Computed values

vdW-DF run on Zr3NbC2N2 (R-3m), (11-20) surface, 4.8 Å film (remark: doubtful: it includes the strain energy of another functional's geometry) finished: surface formation energy = 3.0 J m-2
rVV10 run on Ba1 K2 O9 Ta3 (P-3m1, No. 164), neutral vacancy on the potassium sublattice (V_K), 30-atom cell finished: DOS within ~0.4 eV of EF = 0.124 states/eV per atom
DFT (PBEsol) run on Ni12ZnSb3 (P4/mmm) finished: formation enthalpy = -0.2 eV per atom
BEEF-vdW run on Hf1 Ni1 Pt1 Zn1 (F-43m, No. 216) finished: DOS within ~0.4 eV of EF = 0.604 states/eV per atom
r2SCANh run on Fe1 La2 Li1 O6 (R-3, No. 148), rhodium replacing iron (Rh_Fe), 1 in 4 (remark: not the ground state; doubtful) finished: computed maximum bandgap in the neighbourhood of the Fermi energy = 1.111 eV
BLYP run on C2 Mo1 Ta2 V1 (P3m1, No. 156) finished: DOS within ~0.4 eV of EF = 0.449 states/eV per atom
PBEsol+D4 run on AlN (R3m), P substituting for N (site 2 of 5), 1 in 35 finished: substitution energy = 4.2 eV
HSE06 hybrid DFT run on O1 Sb2 Sr2 Zn2 (P63/mmc, No. 194), aluminum replacing zinc (Al_Zn), 1 in 12 finished: computed energy gap between occupied and unoccupied states = 0.000 eV
DFT (PBEsol) run on (101)-oriented Mn2 Zn1 Zr3 surface (P4/mmm, No. 123), 6.0 Å film finished: surface formation energy = 2.1 J m-2
r2SCAN meta-GGA run on F1 H3 K4 (I4/mmm, No. 139), neutral vacancy on the fluorine sublattice (V_F), 32-atom cell finished: mean outward relaxation of the nearest neighbours around the defect = 0.133 angstrom, maximum displacement of a host atom from its unrelaxed position = 0.162 angstrom
r2SCAN meta-GGA run on (010)-oriented Ca3 Ga2 Ge2 surface (Immm, No. 71), 11.1 Å film finished: surface formation energy = 1.1 J m-2
r2SCAN meta-GGA run on (110)-oriented La2 Ni1 surface (C2/m, No. 12), 14.0 Å film finished: surface formation energy = 0.8 J m-2